First-principles data

formula, space group, system, functional, surface energy [J/m²]
(112̄0) BaMgZn₂Ga₂ surface, "P3̄m1, trigonal", t_film = 4.4 Å, DFT-PBEsol, 0.79